DFT results

hexagonal BaZrAs2 in #194, -0.5% biaxial strain parallel to (10-10)
functional: PBEsol
electronic DOS in a window of about ±0.2 eV centered on the Fermi energy: 0.205 states/eV per atom
E_strained − E_unstrained: 0.504 meV/atom
direction-averaged in-plane stress σ_ip (positive for tension): -0.602 GPa

Ag4SnSiS2Te4 in Cm, +1.2% uniaxial strain along [010]
functional: r2SCAN
E_strained − E_unstrained: 0.349 meV/atom
uniaxial stress (tension positive): 0.349 GPa

trigonal Cr2PdS6 in #162, under 2 GPa pressure
functional: PBEsol
electronic DOS in a window of about ±0.2 eV centered on the Fermi energy: 0.506 states/eV per atom
near-E_F spin polarization: 67.45 %
maximum local spin moment: 2.260 Bohr magnetons

SiGe3N4O2 in P1
functional: SevenNet-0 (machine-learned potential)
G_Hill: 59.97 GPa
isotropic Young's modulus in the Voigt–Reuss–Hill (VRH) scheme: 145.2 GPa
VRH Poisson's ratio: 0.211
longitudinal sound velocity v_l (polycrystalline): 6.361 km/s
S-wave velocity of the polycrystalline material: 3.851 km/s
θ_D^el: 529.4 K

cubic H8As2ClF in #216
functional: r2SCAN
formation enthalpy: -0.20 eV/atom

rhombohedral HgCd4SSe4 in #160
functional: HSE06
V/N: 28.4 A^3/atom

trigonal LuZrSbO6 in #149
functional: r2SCAN
G_Hill: 79.48 GPa
isotropic Young's modulus in the Voigt–Reuss–Hill (VRH) scheme: 204.9 GPa
C11: 309.5 GPa
C12: 144.3 GPa
C13: 110.1 GPa

scheelite SrWO4
functional: optB88-vdW
V/N: 14.9 A^3/atom

orthorhombic Nb2SbO7F in #65
functional: HSE06
computed band gap: 3.20 eV

RbKCdO2 in I4mm
functional: PBEsol
V/N: 22.6 A^3/atom

cubic MgSr in #221
functional: HSE12+SOC
remark: doubtful
VRH Poisson's ratio: 0.260

tetragonal Ta8Nb2MoW in #139
functional: r2SCAN
electronic DOS in a window of about ±0.4 eV centered on the Fermi energy: 1.105 states/eV per atom

AgMnTiS4 in Imma, +3% biaxial strain in the (001) plane, other dimensions held
functional: PBEsol
electronic DOS in a window of about ±0.4 eV centered on the Fermi energy: 0.452 states/eV per atom
maximum local spin moment: 3.298 Bohr magnetons
E_strained − E_unstrained: 16.49 meV/atom
direction-averaged in-plane stress σ_ip (positive for tension): 4.583 GPa

Pb5SnS5Se in Pm, -2% uniaxial strain along [100]
functional: PBEsol
V/N: 25.5 A^3/atom

tetragonal Ni2InBi in #99
functional: HSE06
softest optical mode frequency at q = 0 (negative if unstable): 61.50 cm^-1

trigonal LuScH2ClI3 in #156
functional: HSE06+D3
V/N: 23.4 A^3/atom

rhombohedral C12H12CrO6 in #146, under 0.5 GPa pressure
functional: HSE06+D3(BJ)
softest optical mode frequency at q = 0 (negative if unstable): 71.88 cm^-1

monoclinic Sn2SiGe5C2 in #8
functional: PBEsol
electronic DOS in a window of about ±0.2 eV centered on the Fermi energy: 0.099 states/eV per atom

monoclinic PbCd3S4 in #6, +1.5% biaxial strain parallel to (001)
functional: HSE06
distance from S to its farthest first-shell neighbor: 2.939 Å
strain along the (001) plane normal: -2.033 %

triclinic CuInSnTeSe3 in #1, -1.2% axial strain in the [010] direction
functional: PBEsol
V/N: 27.1 A^3/atom

orthorhombic RuPt4NiSi4 in #38, constrained to the RuPt4NiGe4 lattice
functional: PBEsol
bulk elastic modulus: 150 GPa

orthorhombic Cd3Zn2S2Te3 in #44
functional: LDA
V/N: 27.0 A^3/atom

monoclinic C6H3Cl2NO2 in #11
functional: r2SCAN+D3(BJ)
remark: doubtful
hole eff. mass (directional harmonic avg.): 4.589 m0

tetragonal CrHg3 in #139
functional: HSE06
remark: not the ground state
V/N: 21.6 A^3/atom

hexagonal Bi2Si3O9 in #176, under 6 GPa pressure
functional: r2SCAN
a-axis length: 6.698 Å
cell parameter along the c axis: 9.192 Å
crystallographic density D_x: 6.008 g/cm³
average nearest-neighbor distance: 1.683 Å
min. O–1NN distance: 1.600 Å
distance from O to its farthest first-shell neighbor: 1.646 Å

U2Ru3Al in P63/mmc
functional: r2SCAN
V/N: 16.7 A^3/atom

tetragonal Ni2CuGa in #123
functional: mBEEF
remark: doubtful
⟨v_F⟩: 3.991 10⁵ m/s

triclinic C22H12N2O2S in #2, under 1.5 GPa pressure
functional: HSE06+D3(BJ)
computed band gap: 1.33 eV

tetragonal Sr2Sc2O5 in #123, -3% [100] uniaxial strain, lateral dimensions fixed
functional: PBEsol
computed band gap: 2.08 eV

L12 TiCo3 in Pm-3m, +3% biaxial strain in the (110) plane, other dimensions held
functional: PBEsol
magnetization M: 0.70 μB per atom

Ti2MnFeIr2Al2 in P-4m2
functional: MS0
magnetization M: 0.12 μB per atom

tetragonal Ca3AlO4F in #140
functional: r2SCAN
electron effective mass m*: 0.48 m0